Within DFT-r2SCAN, 2H-LiTaS2 is found to have a calculated least direct gap of 1.76 eV. Within DFT-r2SCAN, cubic perovskite rubidium cadmium fluoride is found to have a calculated least direct gap of 5.62 eV. Within DFT-r2SCAN, CsNb2O5F (Cc) is found to have a calculated least direct gap of 3.24 eV. NaLi5As2 (P4/nmm) was studied in DFT-r2SCAN, where its calculated least direct gap equals 1.34 eV.